First-principles data

| formula | symmetry | case | functional | remark | Huang–Rhys factor in charge state -2, starting from the geometry of charge state -1 |
|---|---|---|---|---|---|
| quartz (SiO2) | No. 154 | interstitial Fe, overall spin moment 3 μB when the defect charge is -1, 2 μB when it is -2, metastable arrangement when it is -2 | DD-r2SCAN | one vibration describes it poorly; from an extrapolated curve; such values missed their lab check | 79 |